harmonic transition-state theory on RPBE//rev-vdW-DF2 gives the reaction Cu(CH3N(CH3)CH2C(CH3)O)(dmap)* → Cu(dmap)* + CH3N(CH3)CH2C(CH3)O* on Al/Cu-terminated θ-CuAl2(101) (dmap: 1-dimethylamino-2-propoxide) (remark: a bond is so stretched that an adsorbate may be little more than its pieces) a log10 of the forward rate coefficient in s⁻¹ at 200 °C of 11.2, a log10 of the forward rate coefficient in s⁻¹ at 300 °C of 11.5 and a log10 of the forward rate coefficient in s⁻¹ at 400 °C of 11.7.